AlGa2Sc8 (#71) by r2SCAN meta-GGA → largest sphere-integrated spin magnetic moment 0.57 Bohr magnetons
barium bromapatite (Ba5(PO4)3Br) by r2SCAN meta-GGA → electron occupation of the 4p subshell per bromine atom 5.8, centre of gravity of the occupied Br 4p states with respect to the top of the valence band -1.30 eV
NaSrCrF6 (P21/c) by r2SCAN+U → onset of opposite-spin states below the top of the valence band 2.32 eV, energy of the other spin channel's band edge above the conduction band minimum 0.82 eV
Ba6BiSb2P (P21/c) by r2SCAN+rVV10 → principal component of the electric field gradient at the bismuth site 22.9 ×10²¹ V/m², bismuth electric field gradient (EFG) asymmetry parameter 0.30, magnitude of the Bi quadrupole coupling constant 234 MHz, highest nuclear quadrupole resonance frequency of bismuth 38.7 MHz, principal component of the electric field gradient at the antimony site -6.98 ×10²¹ V/m², antimony electric field gradient (EFG) asymmetry parameter 0.62
Na2PuSe6U2 (#12) by r2SCAN+rVV10 → V/N 28.4 Å3/atom
KCo2ScCl8 (C2/m) by r2SCAN+U+rVV10 shifted to the HSE06 gap → refractive index at 589 nm for light polarized along b 1.77, principal refractive index at 589 nm (28° from a) 1.78, index of refraction at 589 nm for light polarized 21° from the c-axis 1.81
La5AuSn3 (P63/mcm) by r2SCAN meta-GGA → DOS(E_F) (with SOC) 0.72 per eV per atom
BiGa2Mg5 (#140) by r2SCAN meta-GGA → V/N 22.4 Å3/atom
O6Tl2UZr (#225) by r2SCAN meta-GGA → principal component of the electric field gradient at the thallium site 0.00 ×10²¹ V/m², principal component of the electric field gradient at the uranium site 0.00 ×10²¹ V/m², principal component of the electric field gradient at the zirconium site 0.00 ×10²¹ V/m², principal component of the electric field gradient at the oxygen site 1.45 ×10²¹ V/m², oxygen electric field gradient (EFG) asymmetry parameter 0.00, magnitude of the O quadrupole coupling constant 0.900 MHz
AtBiCaO2 (#107) by HSE06 hybrid DFT → computed lowest direct bandgap 2.33 eV, computed band gap with SOC 1.09 eV, computed smallest same-k valence-to-conduction gap with SOC 1.15 eV
NiAlIrO6 (P-31c) by r2SCAN+U → minimum aluminum–oxygen bond distance d_min 1.88 Å, minimum iridium–oxygen bond distance d_min 1.90 Å, minimum nickel–oxygen bond distance d_min 2.05 Å
HfIrSc2 (#63) by r2SCAN meta-GGA → ω_p 2.89 eV, rms Fermi velocity ⟨v_F²⟩^(1/2) 2.95 ×10⁵ m/s, resistivity–mean free path product (ρλ) 18.4 ×10⁻¹⁶ Ω m², ħω_p,min 1.87 eV, maximum Drude plasma frequency 4.10 eV, product of bulk resistivity and mean free path (ρ_0λ) along the optimal axis 9.68 ×10⁻¹⁶ Ω m²